Calculated properties

According to r²SCANh, WTa₁₄PdAg₁₆O₄₈ (space group R-3) has a density of 9.23 g/cm³ and an energy above competing phases of 18 meV/atom.
At the r²SCAN level, CuNi₂Ta (space group C2/m) shows a density of 11.97 g/cm³, an energy above competing phases of 38 meV/atom, a cohesive energy of 5.49 eV/atom and a states at Fermi level of 0.37 per eV per atom.
At the r²SCAN level, Ti₄GaGe₃Te₄ (space group P-42m) shows a density of 6.36 g/cm³, a cohesive energy of 4.13 eV/atom and a states at Fermi level of 0.323 per eV per atom.
At the r²SCAN+U level, Ca2Ru2O7 (space group Fd-3m) shows a density of 4.93 g/cm³ and an energy above competing phases of 15 meV/atom.